Simulation summary

PBE+D3(BJ) run on MoTaS4 (P-6m2, no. 187), neutral tantalum interstitial, supercell size: 24 atoms (remark: doubtful: the average over energy may be far from the value at the Fermi level itself, and can even change the other way) finished: electronic density of states near the Fermi level (within about 0.4 eV) = 0.285 states/eV per atom